DFT results

## Nb2MoO8 in #1
r²SCAN with HSE06 band edges results
n-type doping limit (E_CBM − E_F): 0.59 eV

## Mg2SiO4 in P-3m1
r²SCAN with HSE06 band edges results
remark: only lower bounds
n-type doping limit (E_CBM − E_F): 0.86 eV